Relaxed structures from a DFT study of these cases:
- the Ta-C pair (Ta on Ru's site and interstitial C) in Ru (P63/mmc); 96-site supercell
- Ta on Ru's site in Ru (P63/mmc); 96-site supercell
- interstitial C in Ru (P63/mmc); 96-site supercell

They can include metastable forms, forms that only their symmetry keeps from distorting, and reference structures, such as a clean host or a free molecule. Many lattices were held, and may come from another functional. Learned potentials proposed many of the starting structures, and made any amorphous part.

A supercell with Ta in place of Ru (95 Ru and 1 Ta atoms), relaxed in r2SCAN:
96
Lattice="10.8325 0 0 -5.4162 9.3812 0 0 0 12.8055" pbc="T T T"
Ta 0 1.564 1.067
Ru 2.741 1.571 1.067
Ru 5.416 1.559 1.067
Ru 8.092 1.571 1.067
Ru -1.377 3.933 1.067
Ru 1.377 3.933 1.067
Ru 4.058 3.907 1.067
Ru 6.774 3.907 1.067
Ru 0 6.25 1.067
Ru -2.704 6.256 1.067
Ru 2.704 6.256 1.067
Ru 5.416 6.259 1.067
Ru -4.052 8.567 1.067
Ru -1.358 8.602 1.067
Ru 1.358 8.602 1.067
Ru 4.052 8.567 1.067
Ru 1.373 0.771 3.226
Ru 4.062 0.782 3.208
Ru 6.77 0.782 3.208
Ru 9.46 0.771 3.226
Ru 0 3.148 3.226
Ru 2.705 3.125 3.203
Ru 5.416 3.126 3.201
Ru 8.128 3.125 3.203
Ru -1.354 5.473 3.208
Ru 1.354 5.473 3.208
Ru 4.061 5.473 3.201
Ru 6.771 5.473 3.201
Ru -2.708 7.817 3.208
Ru 0 7.818 3.202
Ru 2.708 7.817 3.208
Ru 5.416 7.822 3.203
Ru 0 1.564 5.328
Ru 2.714 1.571 5.347
Ru 5.416 1.565 5.339
Ru 8.118 1.571 5.347
Ru -1.363 3.91 5.347
Ru 1.363 3.91 5.347
Ru 4.063 3.909 5.334
Ru 6.77 3.909 5.334
Ru -2.709 6.254 5.339
Ru 0 6.256 5.337
Ru 2.709 6.254 5.339
Ru 5.416 6.254 5.334
Ru -4.065 8.591 5.347
Ru -1.352 8.599 5.337
Ru 1.352 8.599 5.337
Ru 4.065 8.591 5.347
Ru 1.353 0.782 7.47
Ru 4.067 0.78 7.47
Ru 6.766 0.78 7.47
Ru 9.479 0.782 7.47
Ru 0 3.126 7.47
Ru 2.709 3.127 7.47
Ru 5.416 3.128 7.47
Ru 8.124 3.127 7.47
Ru -1.355 5.477 7.47
Ru 1.355 5.477 7.47
Ru 4.063 5.472 7.47
Ru 6.769 5.472 7.47
Ru -2.704 7.815 7.47
Ru 0 7.818 7.47
Ru 2.704 7.815 7.47
Ru 5.416 7.817 7.47
Ru 0 1.564 9.612
Ru 2.714 1.571 9.593
Ru 5.416 1.565 9.601
Ru 8.118 1.571 9.593
Ru -1.363 3.91 9.593
Ru 1.363 3.91 9.593
Ru 4.063 3.909 9.606
Ru 6.77 3.909 9.606
Ru -2.709 6.254 9.601
Ru 0 6.256 9.603
Ru 2.709 6.254 9.601
Ru 5.416 6.254 9.606
Ru -4.065 8.591 9.593
Ru -1.352 8.599 9.603
Ru 1.352 8.599 9.603
Ru 4.065 8.591 9.593
Ru 1.373 0.771 11.714
Ru 4.062 0.782 11.732
Ru 6.77 0.782 11.732
Ru 9.46 0.771 11.714
Ru 0 3.148 11.714
Ru 2.705 3.125 11.737
Ru 5.416 3.126 11.739
Ru 8.128 3.125 11.737
Ru -1.354 5.473 11.732
Ru 1.354 5.473 11.732
Ru 4.061 5.473 11.739
Ru 6.771 5.473 11.739
Ru -2.708 7.817 11.732
Ru 0 7.818 11.738
Ru 2.708 7.817 11.732
Ru 5.416 7.822 11.737

A supercell with Ta in place of Ru and interstitial C (1 C, 95 Ru and 1 Ta atoms), relaxed in r2SCAN:
97
Lattice="10.8325 0 0 -5.4162 9.3812 0 0 0 12.8055" pbc="T T T"
Ru 2.753 1.587 1.085
Ru 5.416 1.559 1.067
Ru 8.08 1.587 1.085
Ta 0 1.673 1.141
Ru -1.384 3.946 1.067
Ru 1.384 3.946 1.067
Ru 4.058 3.909 1.068
Ru 6.774 3.909 1.068
Ru 5.416 6.221 1.092
Ru -2.705 6.265 1.066
Ru 0 6.254 1.071
Ru 2.705 6.265 1.066
Ru -3.973 8.548 1.102
Ru 3.973 8.548 1.102
Ru -1.365 8.599 1.069
Ru 1.365 8.599 1.069
Ru 1.382 0.779 3.236
Ru 4.066 0.787 3.214
Ru 6.766 0.787 3.214
Ru 9.451 0.779 3.236
Ru 2.707 3.131 3.206
Ru 5.416 3.128 3.196
Ru 8.126 3.131 3.206
Ru -1.358 5.478 3.213
Ru 1.358 5.478 3.213
Ru 4.059 5.472 3.207
Ru 6.774 5.472 3.207
Ru -2.698 7.816 3.232
Ru 0 7.824 3.203
Ru 2.699 7.816 3.232
Ru 5.416 7.82 3.222
Ru 0 3.175 3.254
Ru 0 1.567 5.329
Ru 2.715 1.574 5.348
Ru 5.416 1.569 5.338
Ru 8.118 1.574 5.348
Ru 4.064 3.909 5.334
Ru 6.768 3.909 5.334
Ru -2.707 6.256 5.341
Ru 0 6.259 5.338
Ru 2.707 6.256 5.341
Ru 5.416 6.252 5.334
Ru -1.351 8.6 5.341
Ru 1.351 8.6 5.341
Ru -1.366 3.915 5.355
Ru 1.366 3.915 5.355
Ru -4.065 8.591 5.352
Ru 4.065 8.591 5.352
Ru 1.355 0.783 7.47
Ru 4.069 0.779 7.469
Ru 6.763 0.779 7.469
Ru 9.477 0.783 7.47
Ru 0 3.131 7.472
Ru 2.71 3.131 7.465
Ru 5.416 3.127 7.471
Ru 8.123 3.131 7.465
Ru -1.353 5.478 7.472
Ru 1.353 5.478 7.472
Ru 4.059 5.467 7.463
Ru 6.773 5.467 7.463
Ru -2.7 7.814 7.472
Ru 0 7.817 7.47
Ru 2.7 7.814 7.472
Ru 5.416 7.814 7.468
Ru 0 1.571 9.589
Ru 2.723 1.575 9.57
Ru 5.416 1.56 9.6
Ru 8.109 1.575 9.57
Ru -1.363 3.911 9.592
Ru 1.363 3.911 9.592
Ru 4.06 3.908 9.602
Ru 6.773 3.908 9.602
Ru -2.706 6.248 9.595
Ru 2.706 6.248 9.595
Ru 5.416 6.228 9.563
Ru 0 6.256 9.608
Ru -4.059 8.587 9.576
Ru -1.347 8.596 9.599
Ru 1.347 8.596 9.599
Ru 4.059 8.587 9.576
Ru 1.458 0.824 11.687
Ru 4.055 0.784 11.732
Ru 6.778 0.784 11.732
Ru 9.375 0.824 11.687
Ru 2.705 3.117 11.736
Ru 5.416 3.125 11.735
Ru 8.128 3.117 11.736
Ru 0 3.167 11.711
Ru -1.356 5.472 11.731
Ru 1.357 5.472 11.731
Ru 4.065 5.47 11.74
Ru 6.767 5.47 11.74
Ru 5.416 7.687 11.687
Ru -2.675 7.799 11.713
Ru 0 7.821 11.74
Ru 2.675 7.799 11.713
C 5.416 9.32 12.735

A supercell with Ta in place of Ru and interstitial C (1 C, 95 Ru and 1 Ta atoms), relaxed in r2SCAN:
97
Lattice="10.8325 0 0 -5.4162 9.3812 0 0 0 12.8055" pbc="T T T"
Ta 0.013 1.556 1.083
Ru 2.745 1.571 1.071
Ru 5.413 1.558 1.072
Ru 8.085 1.569 1.087
Ru -1.379 3.94 1.087
Ru 1.389 3.938 1.093
Ru 4.059 3.905 1.07
Ru 6.761 3.914 1.098
Ru -2.705 6.26 1.072
Ru 0.001 6.253 1.073
Ru 2.702 6.258 1.069
Ru 5.418 6.259 1.07
Ru -4.051 8.564 1.071
Ru -1.358 8.602 1.062
Ru 1.355 8.599 1.073
Ru 4.054 8.555 1.093
Ru 1.374 0.77 3.226
Ru 4.062 0.781 3.208
Ru 6.766 0.781 3.209
Ru 9.458 0.77 3.231
Ru 2.705 3.126 3.205
Ru 5.412 3.127 3.205
Ru 8.125 3.127 3.205
Ru 0 3.151 3.231
Ru -1.356 5.477 3.209
Ru 1.355 5.475 3.212
Ru 4.06 5.474 3.199
Ru 6.768 5.476 3.205
Ru -2.708 7.819 3.208
Ru -0.003 7.819 3.2
Ru 2.706 7.815 3.212
Ru 5.416 7.821 3.205
Ru 0.001 1.563 5.324
Ru 2.717 1.572 5.345
Ru 5.412 1.565 5.335
Ru 8.116 1.571 5.348
Ru -1.364 3.912 5.348
Ru 1.366 3.912 5.349
Ru 4.061 3.911 5.335
Ru 6.764 3.912 5.334
Ru -2.712 6.257 5.335
Ru 0.001 6.26 5.332
Ru 2.709 6.254 5.338
Ru 5.414 6.254 5.335
Ru -4.065 8.587 5.345
Ru -1.353 8.599 5.338
Ru 1.349 8.596 5.332
Ru 4.066 8.587 5.349
Ru 1.368 0.774 7.438
Ru 6.753 0.772 7.441
Ru 8.117 3.131 7.446
Ru -1.354 5.492 7.441
Ru 4.067 0.783 7.469
Ru 9.478 0.775 7.454
Ru 0.005 3.13 7.454
Ru 2.714 3.129 7.464
Ru 5.411 3.129 7.464
Ru 1.357 5.48 7.464
Ru 4.063 5.472 7.474
Ru 6.766 5.476 7.464
Ru -2.706 7.813 7.469
Ru 0.003 7.816 7.467
Ru 2.703 7.811 7.464
Ru 5.418 7.812 7.464
Ru 0.101 1.505 9.566
Ru 8.03 1.521 9.558
Ru 2.709 1.567 9.592
Ru 5.424 1.56 9.6
Ru 1.395 3.927 9.574
Ru 4.064 3.905 9.606
Ru 6.739 3.927 9.584
Ru -1.364 4.012 9.558
Ru -2.701 6.249 9.6
Ru -0.006 6.251 9.603
Ru 2.707 6.255 9.6
Ru 5.42 6.254 9.606
Ru -4.065 8.597 9.592
Ru -1.35 8.597 9.599
Ru 1.353 8.606 9.603
Ru 4.067 8.555 9.574
C -1.35 2.343 10.655
Ru 1.407 0.751 11.732
Ru 4.065 0.785 11.732
Ru 2.7 3.128 11.738
Ru 5.423 3.13 11.74
Ru 1.356 5.468 11.732
Ru 4.062 5.472 11.742
Ru 6.771 5.465 11.74
Ru -2.709 7.814 11.732
Ru 0.003 7.816 11.738
Ru 2.713 7.818 11.732
Ru 5.411 7.824 11.738
Ru 9.467 0.682 11.759
Ru 6.743 0.763 11.753
Ru 0.081 3.187 11.759
Ru 8.039 3.177 11.777
Ru -1.351 5.505 11.753

A supercell with Ta in place of Ru and interstitial C (1 C, 95 Ru and 1 Ta atoms), relaxed in r2SCAN:
97
Lattice="10.8325 0 0 -5.4162 9.3812 0 0 0 12.8055" pbc="T T T"
Ta 0.014 1.572 1.105
Ru 2.74 1.569 1.068
Ru 5.405 1.567 1.097
Ru 8.097 1.584 1.082
Ru -1.374 3.935 1.071
Ru 1.375 3.934 1.068
Ru 4.06 3.908 1.069
Ru 6.773 3.912 1.073
Ru -0.002 6.246 1.073
Ru 2.705 6.243 1.097
Ru -2.704 6.256 1.062
Ru 5.42 6.255 1.073
Ru -4.05 8.569 1.071
Ru -1.362 8.601 1.073
Ru 1.352 8.598 1.086
Ru 4.066 8.565 1.082
Ru 1.376 0.769 3.234
Ru 4.061 0.784 3.211
Ru 6.769 0.784 3.21
Ru 9.461 0.772 3.232
Ru 2.706 3.126 3.201
Ru 5.415 3.129 3.204
Ru 8.13 3.129 3.203
Ru 0 3.152 3.234
Ru -1.355 5.474 3.208
Ru 1.355 5.47 3.211
Ru 4.063 5.471 3.204
Ru 6.774 5.475 3.201
Ru -2.708 7.816 3.208
Ru -0.001 7.817 3.202
Ru 2.709 7.815 3.21
Ru 5.421 7.822 3.203
Ru 0.004 1.566 5.327
Ru 2.716 1.574 5.349
Ru 5.413 1.568 5.339
Ru 8.12 1.575 5.348
Ru -1.36 3.914 5.345
Ru 1.367 3.911 5.349
Ru 4.063 3.909 5.335
Ru 6.768 3.913 5.33
Ru 2.71 6.25 5.339
Ru -2.708 6.254 5.34
Ru -0.001 6.254 5.332
Ru 5.419 6.25 5.33
Ru -4.061 8.592 5.345
Ru -1.354 8.599 5.332
Ru 1.35 8.597 5.335
Ru 4.07 8.59 5.348
Ru 8.124 3.143 7.435
Ru -0.015 7.809 7.44
Ru 5.43 7.81 7.435
Ru 1.358 0.782 7.465
Ru 4.062 0.781 7.465
Ru 6.758 0.783 7.45
Ru 9.487 0.787 7.451
Ru 0.003 3.13 7.465
Ru 2.709 3.128 7.474
Ru 5.413 3.131 7.465
Ru -1.352 5.475 7.468
Ru 1.353 5.473 7.465
Ru 4.064 5.467 7.465
Ru 6.768 5.471 7.467
Ru -2.705 7.818 7.468
Ru 2.703 7.806 7.45
Ru 0.029 1.58 9.593
Ru 2.713 1.566 9.595
Ru 5.385 1.582 9.583
Ru 8.119 1.672 9.555
Ru -1.371 3.904 9.594
Ru 1.359 3.912 9.595
Ru 4.064 3.91 9.605
Ru 6.775 3.907 9.603
Ru 2.709 6.218 9.583
Ru -2.711 6.252 9.598
Ru -0.003 6.261 9.604
Ru 5.417 6.259 9.603
Ru 1.251 8.54 9.559
Ru 4.154 8.54 9.555
Ru -4.075 8.588 9.594
Ru -1.349 8.594 9.604
C 2.7 9.377 10.63
Ru 1.365 0.772 11.713
Ru 4.068 0.786 11.734
Ru -0.002 3.141 11.713
Ru 2.705 3.126 11.74
Ru 5.415 3.119 11.74
Ru -1.353 5.471 11.732
Ru 1.361 5.475 11.734
Ru 4.054 5.475 11.74
Ru 6.768 5.471 11.739
Ru -2.709 7.819 11.732
Ru 6.692 0.829 11.773
Ru 9.539 0.817 11.767
Ru 8.127 3.16 11.756
Ru 2.71 7.726 11.773
Ru -0.03 7.8 11.761
Ru 5.446 7.804 11.756

A supercell with Ta in place of Ru and interstitial C (1 C, 95 Ru and 1 Ta atoms), relaxed in r2SCAN:
97
Lattice="10.8325 0 0 -5.4162 9.3812 0 0 0 12.8055" pbc="T T T"
Ru 5.333 1.513 1.027
Ru 8.177 1.519 1.019
Ru -1.348 3.949 1.046
Ru 4.028 3.922 1.046
Ru 6.773 4.001 1.027
Ru 1.355 8.567 1.046
Ta 0.003 1.565 1.071
Ru 2.739 1.568 1.067
Ru 1.373 3.936 1.066
Ru -2.712 6.253 1.067
Ru -0.005 6.252 1.067
Ru 2.706 6.259 1.067
Ru 5.423 6.254 1.066
Ru -4.057 8.569 1.064
Ru -1.361 8.612 1.067
Ru 4.052 8.576 1.066
C 6.759 2.351 2.167
Ru 6.772 0.676 3.247
Ru 1.372 0.771 3.229
Ru 4.033 0.765 3.226
Ru 9.49 0.751 3.242
Ru 2.709 3.13 3.203
Ru -0.004 3.154 3.228
Ru 5.318 3.184 3.244
Ru 8.224 3.174 3.245
Ru -1.355 5.464 3.21
Ru 1.354 5.473 3.212
Ru 4.059 5.466 3.202
Ru 6.772 5.507 3.221
Ru -2.706 7.815 3.207
Ru 0.007 7.821 3.203
Ru 2.7 7.821 3.208
Ru 5.412 7.819 3.202
Ru 0.006 1.561 5.334
Ru 1.364 3.907 5.35
Ru -2.708 6.258 5.344
Ru -0.001 6.257 5.339
Ru 2.712 6.254 5.341
Ru 5.416 6.257 5.34
Ru -4.064 8.589 5.344
Ru -1.355 8.594 5.342
Ru 2.711 1.569 5.352
Ru 5.411 1.56 5.357
Ru 8.128 1.565 5.364
Ru -1.35 3.916 5.374
Ru 4.049 3.916 5.367
Ru 6.77 3.916 5.355
Ru 1.354 8.582 5.368
Ru 4.068 8.587 5.353
Ru 1.356 0.78 7.47
Ru 4.065 0.777 7.469
Ru 6.767 0.777 7.472
Ru 9.484 0.78 7.469
Ru 0.004 3.126 7.473
Ru 2.706 3.127 7.474
Ru 5.416 3.129 7.472
Ru 8.128 3.128 7.472
Ru -1.351 5.479 7.473
Ru 1.356 5.477 7.469
Ru 4.063 5.475 7.474
Ru 6.771 5.475 7.47
Ru -2.704 7.815 7.469
Ru 0 7.814 7.474
Ru 2.707 7.811 7.475
Ru 5.419 7.817 7.469
Ru 0.003 1.564 9.608
Ru 2.713 1.57 9.59
Ru 5.414 1.564 9.6
Ru 8.122 1.57 9.591
Ru -1.359 3.912 9.592
Ru 1.363 3.913 9.593
Ru 4.06 3.911 9.604
Ru 6.77 3.912 9.603
Ru -2.708 6.257 9.597
Ru 0.002 6.256 9.604
Ru 2.708 6.253 9.602
Ru 5.416 6.256 9.602
Ru -4.065 8.591 9.594
Ru -1.354 8.597 9.6
Ru 1.353 8.594 9.602
Ru 4.067 8.588 9.588
Ru 1.369 0.774 11.711
Ru 4.049 0.776 11.705
Ru 6.769 0.772 11.713
Ru 9.474 0.766 11.687
Ru 0.002 3.149 11.711
Ru 2.698 3.128 11.73
Ru 5.407 3.131 11.721
Ru 8.137 3.131 11.72
Ru -1.352 5.477 11.724
Ru 1.354 5.475 11.736
Ru 4.057 5.477 11.733
Ru 6.771 5.488 11.71
Ru -2.708 7.817 11.73
Ru -0.003 7.814 11.733
Ru 2.708 7.814 11.727
Ru 5.414 7.821 11.735
